First-principles data

1. Nb4VC2N3 in Cm, -1% (001) biaxial strain: PET-OMat-S (machine-learned potential) strain energy per atom 3.751 meV/atom, average in-plane stress (tensile positive) -5.415 GPa
2. ordered In2S1.5Te1.5 in Cm, -2% (100) biaxial strain: PBE+D3(BJ) strain energy per atom 6.035 meV/atom, average in-plane stress (tensile positive) -1.644 GPa
3. CsKTeCl6 in F-43m, uniaxially strained by +2% along [110]: PET-MAD-S 1.6 (machine-learned potential) strain energy per atom 0.612 meV/atom, uniaxial stress (tension positive) 0.308 GPa
4. KNbO3 in Amm2, +2.25% shear strain between [100] and [010]: DFT-PBEsol strain energy per atom 1.843 meV/atom, shearing stress 2.049 GPa
5. ordered Mo0.5W0.5O3 in P4mm, uniaxially strained by -1.2% along [110]: DFT-PBE strain energy per atom 2.514 meV/atom, uniaxial stress (tension positive) -4.894 GPa
6. SrCaGaTaO6 in I-4, (001) plane strained biaxially by +3.6%, remaining dimensions unchanged: DFT-r2SCAN strain energy per atom 32.96 meV/atom, average in-plane stress (tensile positive) 11.52 GPa
7. zinc-blende ZnS in F-43m, uniaxially strained by -1.6% along [110]: Stillinger-Weber (force field) strain energy per atom 1.135 meV/atom, uniaxial stress (tension positive) -1.256 GPa
8. CuIn2Sn2 in C2/c, +1% biaxial strain in the (100) plane, other dimensions held: DFT-PBEsol (remark: doubtful) strain energy per atom 1.723 meV/atom